vdW-DF2 predicts that H2O2 adsorbed on the bare (110) facet of Ta (coverage 0.81 per nm², reacted: split into 2 × OH (on Ta), 1 O-O bond opened) has a shortest O_ads–Ta_surf bond distance of 2.26 Å.